DFT results

Task: estimate the PET-MAD-S 1.6 (machine-learned potential) result for InGaAl2Sb4 (indium gallium aluminum antimonide) (P-4m2, #115).
Answer: Voigt–Reuss–Hill shear modulus 24.75 GPa, Hill Young's modulus EH 63.36 GPa, second-order elastic constant C11 86.49 GPa, second-order elastic constant C12 20.80 GPa, second-order elastic constant C13 36.86 GPa and second-order elastic constant C33 70.28 GPa

Q: What does PET-MAD-S 1.6 (machine-learned potential) give for W4C3 (tungsten carbide) (Cmmm, #65)?
A: The Voigt–Reuss–Hill shear modulus is 180.8 GPa, the Hill Young's modulus EH is 463.5 GPa, the ν_VRH is 0.282, the polycrystalline longitudinal elastic wave velocity vl is 6.014 km s⁻¹, the transverse sound velocity vt of the polycrystalline aggregate is 3.314 km s⁻¹ and the θD^el is 492.7 K.

Task: estimate the PET-OMAD-S (machine-learned potential) result for the Mg-Y-Cu compound MgYCu2 (P6_3/mmc, #194).
Answer: Voigt–Reuss–Hill shear modulus 32.47 GPa, Hill Young's modulus EH 85.02 GPa, second-order elastic constant C11 114.9 GPa, second-order elastic constant C12 53.81 GPa, second-order elastic constant C13 50.45 GPa and second-order elastic constant C33 130.2 GPa

Task: estimate the MACE-MPA-0 (machine-learned potential) result for ordered WSi0.5Ge1.5 (C2, #5).
Answer: Voigt–Reuss–Hill shear modulus 103.8 GPa, Hill Young's modulus EH 269.0 GPa, ν_VRH 0.295, polycrystalline longitudinal elastic wave velocity vl 5.565 km s⁻¹, transverse sound velocity vt of the polycrystalline aggregate 2.999 km s⁻¹ and θD^el 406.8 K

Q: What does PBEsol give for Hf3SiO8 (Immm, #71)?
A: The Voigt–Reuss–Hill shear modulus is 108.3 GPa, the Hill Young's modulus EH is 281.2 GPa, the highest Γ-point phonon frequency of the simulation cell is 841.6 cm-1, the energy of mixing ΔE_mix (reference states: SiO2 and HfO2, both in space group P42/mnm) is 100.5 meV per atom, the ν_VRH is 0.299 and the polycrystalline longitudinal elastic wave velocity vl is 6.634 km s⁻¹.

Task: estimate the PET-OMAD-S (machine-learned potential) result for the Mo-Ir-Rh-Al compound Mo3IrRhAl3 (P3m1, #156).
Answer: Voigt–Reuss–Hill shear modulus 76.70 GPa, Hill Young's modulus EH 204.1 GPa, second-order elastic constant C11 319.2 GPa, second-order elastic constant C12 152.8 GPa, second-order elastic constant C13 128.4 GPa and second-order elastic constant C33 344.3 GPa

Task: estimate the EAM (force field) result for the Ni-Au compound NiAu7 (Fm-3m, #225).
Answer: Voigt–Reuss–Hill shear modulus 33.38 GPa, Hill Young's modulus EH 93.96 GPa, second-order elastic constant C11 193.3 GPa, second-order elastic constant C12 157.1 GPa, second-order elastic constant C44 50.29 GPa and ν_VRH 0.407

Q: What does SevenNet-0 (machine-learned potential) give for NiBiTe (Pmn21)?
A: The Voigt–Reuss–Hill shear modulus is 10.97 GPa, the Hill Young's modulus EH is 31.29 GPa, the ν_VRH is 0.426, the polycrystalline longitudinal elastic wave velocity vl is 3.026 km s⁻¹, the transverse sound velocity vt of the polycrystalline aggregate is 1.086 km s⁻¹ and the θD^el is 128.2 K.

Task: estimate the Stillinger-Weber (force field) result for Cd5HgTe6 (cadmium mercury telluride) (P3m1, #156).
Answer: Voigt–Reuss–Hill shear modulus 18.94 GPa, Hill Young's modulus EH 49.48 GPa, second-order elastic constant C11 69.26 GPa, second-order elastic constant C12 30.87 GPa, second-order elastic constant C13 27.60 GPa and second-order elastic constant C33 72.44 GPa

Q: What does PET-OMat-S+D3(BJ) (machine-learned potential) give for KNa2P (potassium sodium phosphide) (Fm-3m, #225)?
A: The Voigt–Reuss–Hill shear modulus is 17.72 GPa, the Hill Young's modulus EH is 43.44 GPa, the second-order elastic constant C11 is 45.07 GPa, the second-order elastic constant C12 is 17.03 GPa, the second-order elastic constant C44 is 20.73 GPa and the ν_VRH is 0.226.

Task: estimate the SevenNet-0+D3(BJ) (machine-learned potential) result for InAlAg2SeS3 (P1, #1).
Answer: Voigt–Reuss–Hill shear modulus 13.50 GPa, Hill Young's modulus EH 37.53 GPa, highest Γ-point phonon frequency of the simulation cell 405.8 cm-1, energy of mixing ΔE_mix (reference states: Ag2In2SeS3 and Ag2Al2SeS3, both in space group C2) 3.504 meV per atom, ν_VRH 0.390 and polycrystalline longitudinal elastic wave velocity vl 3.979 km s⁻¹

Task: estimate the PET-OMAD-S (machine-learned potential) result for SrAuO2 (C2/m).
Answer: Voigt–Reuss–Hill shear modulus 31.50 GPa, Hill Young's modulus EH 84.55 GPa, ν_VRH 0.342, polycrystalline longitudinal elastic wave velocity vl 3.926 km s⁻¹, transverse sound velocity vt of the polycrystalline aggregate 1.924 km s⁻¹ and θD^el 258.3 K